Computed values

Compound; Symmetry; Theory; Result; measured
Zn5SeS4; P3m1; r²SCAN; "Pugh ratio (K/G) 2.22; longitudinal acoustic velocity 5.23 km s⁻¹; transverse elastic wave velocity v_t 2.78 km s⁻¹; average elastic wave velocity v_m 3.10 km s⁻¹; characteristic Debye temperature Θ 339 K; glass limit of κ_lat 0.81 W/(m K)"; -
MnFeS2; P-4m2; r²SCAN+rVV10; net magnetic moment μ 0.2 μ_B/atom; -
MgBe13; Fm-3c; r²SCAN; "shear modulus of elasticity 107 GPa; elastic modulus (E) 237 GPa; Poisson coefficient 0.11; ρ 1.83 g/cm³; bulk modulus B 102 GPa; A^U 0.48"; density 1.788 g/cm³ (X-ray density)
CaLu2S4; Pnma; r²SCAN; "minimum Lu–S interatomic distance 2.65 angstrom; minimum Ca–S interatomic distance 2.86 angstrom"; -